Simulation summary

Ru dissolved in NTi2 (space group P4_2/mnm) (rich limits from the elemental reference phases or the onset of spontaneous vacancy formation, neglecting secondary compound phases) was studied in r2SCAN (remark: this method missed its lab check), where its activation energy for Ti-vacancy-mediated diffusion at equilibrium under Ti-rich conditions, referenced to the most stable site equals 6.16 eV and its equilibrium activation energy Q for diffusion via Ti vacancies in the N-rich limit, measured from its lowest-energy site equals 3.95 eV.
Al dissolved in NTi (space group Fm-3m) (rich limits from the elemental reference phases or the onset of spontaneous vacancy formation, neglecting secondary compound phases) was studied in RPBE on r²SCAN geometries (remark: the same calculation in r2SCAN missed its lab check), where its activation energy for Ti-vacancy-mediated diffusion at equilibrium under Ti-rich conditions, referenced to the most stable site equals 5.12 eV, its equilibrium activation energy Q for diffusion via N vacancies in the Ti-rich limit, measured from its lowest-energy site equals 7.02 eV, its equilibrium activation energy Q for diffusion via Ti vacancies in the N-rich limit, measured from its lowest-energy site equals 3.36 eV and its activation energy for N-vacancy-mediated diffusion at equilibrium under N-rich conditions, referenced to the most stable site equals 12.32 eV.
Within RPBE on r²SCAN geometries, dissolved Co in Ti5Si3 (space group P63/mcm) (rich limits set by the pure elements or spontaneous vacancies, ignoring other compounds) (remark: the same calculation in r2SCAN missed its lab check) is found to have an activation energy for Ti-vacancy-mediated diffusion at equilibrium under Ti-rich conditions, referenced to the most stable site of 6.04 eV and an equilibrium activation energy Q for diffusion via Ti vacancies in the Si-rich limit, measured from its lowest-energy site of 3.86 eV.